amorphous SiO2 with 1.4 free OH per nm², etch step (*O)3SiF + HF(g) → (*O)2SiF2 + *OH (HF breaking the Si-O back bond, with a neighbouring group of the surface as the proton's relay), at the Si that starts bonded to F at 1.58, O at 1.62, O at 1.64 and O at 1.66 Å, whose 1.62 Å bond breaks, 1.45 nm² cell by HSE06-D3(BJ)//r²SCAN+rVV10 (remark: not checked against measurements; one patch of a glass that a learned potential made; one site of one small amorphous model; the surface is metastable, as it has a lower form) -> E(product) − E(separated reactants) at the best site found -1.93 eV
hydroxylated (-111) surface of monoclinic HfO₂ with 2.3 terminal and 2.3 bridging OH groups per nm², surface O atom (bonded to 3 Hf, and to S of the adsorbate; 0.7 Å below the adsorbate-free surface's top heavy atom) beside intact adsorbed SOCl2, adsorption density 0.76 nm⁻² by r²SCAN+rVV10 (remark: partly dissociated, with a bond stretched by over 18%; at best metastable, as a reacted form is lower) -> O-Hf bond length (min) 2.36 Å, longest O–Hf bond length 2.72 Å, surface–adsorbate O–S bond length 1.62 Å